gas-phase GeH<sub>4</sub> activation by CuCl through oxidative addition to yield CuH(GeH<sub>3</sub>)Cl by ωB97X-D3(BJ) => Hirshfeld charge on the Cu in the first reactant 0.42 e, Ge-H distance (reacting bond in the second reactant) 1.53 Å, Ge-H Mayer bond order (reacting bond in the second reactant) 0.96, Hirshfeld charge on the Ge in the second reactant 0.24 e